Crystal & Symmetry & System & Theory & Remark & Result \\
\hline
YAu2Ga2 & I4/mmm & Al substituting for Ga, 1 in 10 & r2SCAN+D3(BJ)+SOC & doubtful: it includes the strain energy of another functional's geometry & substitution energy E_sub -0.33 eV \\
V2Al3 & - & (100)-oriented slab, slab thickness ca. 9 Å, Miller indices {310} in the underlying cubic lattice, Ga substitution at the outermost Al positions & MS0 & - & work function φ 3.90 eV \\